DFT results

Nb2Ru2Au (space group P4/mbm), Pt substituting for Au, 1 in 6 by SevenNet-0 (machine-learned potential) -> substitution energy -0.6 eV
ZrHfS2Se2, point defect Te_S (next to 2 Hf and 1 Zr) in a sheet, substitution level 1/12 by r2SCAN meta-GGA -> substitution energy 1.2 eV
tetragonal Y2MgTe4 (space group #141), point defect Bi_Mg, substitution level 1/4 by r2SCAN meta-GGA -> substitution energy 3.0 eV
Zr2PdNi3Al2 (space group P3m1), Ge substituting for Al (next to 3 Ni and 3 Pd), 1 in 8 by r2SCAN meta-GGA -> substitution energy 0.1 eV
ZnGa2SnN4 (space group Pmm2), Pb substituting for Sn, 1 in 4 by r²SCAN+rVV10 (remark: doubtful: it includes the strain energy of another functional's geometry) -> substitution energy 2.0 eV
tetragonal Cu2SrB2O6 (space group #140), point defect Ba_Sr, substitution level 1/4 by r2SCAN meta-GGA (remark: not the ground state) -> substitution energy 0.2 eV
rhombohedral Sc2PAs (space group #166), point defect Se_P, substitution level 1/13 by r²SCAN+rVV10+SOC (remark: doubtful) -> substitution energy -1.1 eV
trigonal Nb3TiC2P2 (space group #156), point defect S_P (next to 3 Nb and 3 Ti), substitution level 1/8 by BEEF-vdW (remark: doubtful: it includes the strain energy of another functional's geometry) -> substitution energy -0.4 eV
Ag2SnSe3 (space group Fdd2), Cd substituting for Ag (site 1 of 3), 1 in 8 by MS-PBEl (remark: doubtful: it includes the strain energy of another functional's geometry) -> substitution energy -0.4 eV
rhombohedral CdPbSeTe (space group #160), point defect As_Te, substitution level 1/7 by DFT (PBEsol) -> substitution energy 1.6 eV
orthorhombic Pt4TaY2Ge3 (space group #21), point defect Au_Pt (site 3 of 3), substitution level 1/12 by r2SCAN meta-GGA -> substitution energy 1.5 eV
cubic AlCoMn2 (space group #216), point defect Cd_Al, substitution level 1/8 by r2SCAN meta-GGA (remark: doubtful: the run may have ended in a false, metastable or unconverged electronic or spin state) -> substitution energy 1.9 eV
monoclinic InHf2Te4 (space group #10), point defect Nb_Hf (site 1 of 2), substitution level 1/8 by PET-OMAD-S (machine-learned potential) -> substitution energy 1.3 eV
trigonal TlPdYb (space group #157), point defect Hf_Yb, substitution level 1/9 by SOGGA -> substitution energy 1.0 eV
triclinic VBiSrO5 (space group #2), point defect Cl_O (site 3 of 5), substitution level 1/20 by r2SCAN meta-GGA -> substitution energy 2.5 eV
orthorhombic zirconium dioxide (space group #29), point defect Fe_Zr, substitution level 1/8 by r²SCAN+rVV10 (remark: doubtful: it includes the strain energy of another functional's geometry) -> substitution energy 8.2 eV